crystal  space group  case  functional  result
RbO2Cl  Cmcm, orthorhombic  +0.5% biaxial strain in the (001) plane  r²SCAN+D4  lowest optical phonon at the zone centre (negative if imaginary) 26.41 cm⁻¹; mean electronic relative permittivity 2.474; long-wavelength refractive index (mean over directions) 1.573
Hf3GeC  Cmcm, orthorhombic  on the lattice of Hf3SiC  r2SCAN  lowest optical phonon at the zone centre (negative if imaginary) 95.09 cm⁻¹
NaICl2  C2/c, monoclinic  +2% biaxial strain in the (001) plane, other dimensions held  HSE06  lowest optical phonon at the zone centre (negative if imaginary) 28.67 cm⁻¹
W5Ag  Cmmm  +2% biaxial strain in the (001) plane, other dimensions held  PBEsol  lowest optical phonon at the zone centre (negative if imaginary) -55.13 cm⁻¹